First-principles data

Task: estimate the r2SCAN, from the elastic constants result for LaCoAl4 in Pmma.
Answer: longitudinal sound velocity vl (polycrystalline average) 6.15 km s⁻¹, S-wave velocity VS of the polycrystalline aggregate 3.74 km s⁻¹ and elastic Debye temperature 465 K